Within ωB97M-V//r2SCAN+rVV10, the etch step (*N)2(*NH)SiF + HF(g) + H2O(g) → (*N)(*NH)SiF2 + *NH + H2O(g) (HF breaking the Si-N back bond (to *N), with H2O as the proton's relay) on β-phase Si3N4(0001) with mixed surface termination, 6.0 NH2 plus 6.0 NH per nm² (1.50 nm² supercell) (remark: r2SCAN+rVV10 missed its lab check on barriers; a barrierless path may exist; a higher saddle may lie on the way; the saddle covers only a later part of the step; the saddle covers only part of the step) is found to have a reverse barrier (from the adsorbed products) of 0.37 eV.
The reaction O-Mg(C5H5)* + N2H4 → O-Mg(NHNH2)* + CpH (co-reactant's ligand exchange; following O-H* + MgCp2 → O-Mg(C5H5)* + CpH; the grafted Mg is bonded to one O and one OH of the surface) on α-cristobalite SiO2(101) with 4.9 single silanols per nm² (1.63 nm² cell) was studied in r2SCAN+rVV10 (remark: this method missed its lab check on barriers; a lower path may exist; other bonds change too), where its reverse barrier (from the adsorbed products) equals 0.54 eV and its overall barrier (largest rise from any state to a later one, desorption included) equals 1.37 eV.
Within r²SCAN, a C DB with three Si nearest neighbours near the interface of SiO2/4H-SiC, polar faces (0.8 Å into the 4H-SiC from interface 2, the C face, (000-1), of 4H-SiC against SiO2, total charge 0, reaction: C-F → bare C + F in a nearby bond) (remark: one path at one site in one model; the products have a lower arrangement; a lower spin state wasn't relaxed; not checked against measurements) is found to have a reverse barrier of 0.13 eV.
an O_3≡Si• defect near the SiO2/Si(001) interface (model 3) (3.6 Å into the amorphous SiO2 from interface 2, total charge 0, reaction: Si• + H2O → Si-OH + H) was studied in r²SCAN (remark: one path at one site in one model; the bonds that change differ from those named; the products have a lower arrangement; not checked against measurements), where its reverse barrier equals 0.69 eV.